DFT results

Task: estimate the r2SCAN+rVV10 result for one Kr atom in organosilicate glass (SiCOH) with CH3/Si = 1 (Si$_{22}$C$_{22}$O$_{33}$H$_{66}$ model) (single-cell bottleneck, center-to-nearest-atom distance 1.75 Å in the pristine glass, closest approach 2.79 Å between Kr and H) (remark: the glass is a bond-switching model; the barrier is only a lower bound for its path; one of the path's saddles is unconfirmed, so the barrier may be too low).
Answer: length of the hop over the barrier 3.3 Å, largest net move of an atom of the glass in the hop over the barrier 1.0 Å, barrier of that single hop from its shallower side (at coarser settings) 0.00 eV and barrier of that single hop from its deeper side (at coarser settings) 0.24 eV

Task: estimate the r2SCAN+rVV10 result for one N2 molecule in non-crystalline SiOₓ of composition x = 1.5 (Si$_{44}$O$_{66}$ cell) (at one cell's bottleneck, in a ring of 6 Si and 6 O atoms, centred 2.18 Å from the nearest atom of the undisturbed glass, closest contact N to O 2.58 Å) (remark: the glass is a bond-switching model).
Answer: length of the hop over the barrier 6.3 Å, largest net move of an atom of the glass in the hop over the barrier 0.1 Å, barrier of that single hop from its shallower side (at coarser settings) 1.04 eV and barrier of that single hop from its deeper side (at coarser settings) 1.19 eV

Task: estimate the r2SCAN+rVV10 result for one Ne atom in MgSiO$_3$ glass (at one cell's bottleneck, in a ring of 1 Mg, 4 Si and 5 O atoms, centred 1.77 Å from the nearest atom of the undisturbed glass, closest contact Ne to O 2.28 Å) (remark: a learned potential made the glass).
Answer: length of the hop over the barrier 6.5 Å, largest net move of an atom of the glass in the hop over the barrier 0.2 Å, barrier of that single hop from its shallower side (at coarser settings) 1.74 eV and barrier of that single hop from its deeper side (at coarser settings) 1.75 eV

Task: estimate the r2SCAN+rVV10 result for one CO2 molecule in BSG (Si$_{30}$B$_8$O$_{72}$, B:Si = 4:15) (at one cell's bottleneck, in a ring of 6 Si, 2 B and 8 O atoms, centred 1.98 Å from the nearest atom of the undisturbed glass, closest contact C to O 2.32 Å) (remark: the glass is a bond-switching model).
Answer: length of the hop over the barrier 3.9 Å, largest net move of an atom of the glass in the hop over the barrier 0.6 Å, barrier of that single hop from its shallower side (at coarser settings) 0.45 eV and barrier of that single hop from its deeper side (at coarser settings) 0.90 eV

Q: What does r2SCAN+rVV10 give for one H2O molecule in Nb$_2$O$_5$ glass (single-cell bottleneck, center-to-nearest-atom distance 2.38 Å in the pristine glass, closest approach 1.65 Å between H and O) (remark: a learned potential made the glass; bonds of the glass change; for the intact gas, which may also react with the glass; a lower path may be missing)?
A: The length of the hop over the barrier is 2.3 Å, the largest net move of an atom of the glass in the hop over the barrier is 0.9 Å, the barrier of that single hop from its shallower side (at coarser settings) is 0.67 eV and the barrier of that single hop from its deeper side (at coarser settings) is 1.12 eV.

Task: estimate the r2SCAN+rVV10 result for one Kr atom in Al$_2$SiO$_5$ glass (at one cell's bottleneck, in a ring of 3 Al, 4 Si and 7 O atoms, centred 0.95 Å from the nearest atom of the undisturbed glass, closest contact Kr to Al 2.56 Å) (remark: a learned potential made the glass; bonds of the glass change).
Answer: length of the hop over the barrier 5.9 Å, largest net move of an atom of the glass in the hop over the barrier 0.6 Å, barrier of that single hop from its shallower side (at coarser settings) 1.64 eV and barrier of that single hop from its deeper side (at coarser settings) 3.37 eV

Task: estimate the r2SCAN+rVV10 result for one N2 molecule in LaAlO$_3$ glass (at one cell's bottleneck, in a ring of 2 Al, 2 La and 4 O atoms, centred 1.66 Å from the nearest atom of the undisturbed glass, closest contact N to O 2.46 Å) (remark: a learned potential made the glass; bonds of the glass change; a lower path may be missing).
Answer: length of the hop over the barrier 2.8 Å, largest net move of an atom of the glass in the hop over the barrier 1.1 Å, barrier of that single hop from its shallower side (at coarser settings) 0.14 eV and barrier of that single hop from its deeper side (at coarser settings) 1.91 eV

Q: What does r2SCAN+rVV10 give for one Cl2 molecule in amorphous GeS2 (at one cell's bottleneck, centred 2.29 Å from the nearest atom of the undisturbed glass, closest contact Cl to S 2.82 Å) (remark: a learned potential made the glass; for the intact gas, which may also react with the glass)?
A: The length of the hop over the barrier is 2.5 Å, the largest net move of an atom of the glass in the hop over the barrier is 0.8 Å, the barrier of that single hop from its shallower side (at coarser settings) is 0.47 eV and the barrier of that single hop from its deeper side (at coarser settings) is 0.52 eV.

Q: What does r2SCAN+rVV10 give for one He atom in amorphous MgAl2O4 (at one cell's bottleneck, in a ring of 2 Al, 2 Mg and 4 O atoms, centred 1.87 Å from the nearest atom of the undisturbed glass, closest contact He to Al 2.05 Å) (remark: a learned potential made the glass)?
A: The length of the hop over the barrier is 4.0 Å, the largest net move of an atom of the glass in the hop over the barrier is 0.1 Å, the barrier of that single hop from its shallower side (at coarser settings) is 0.54 eV and the barrier of that single hop from its deeper side (at coarser settings) is 1.18 eV.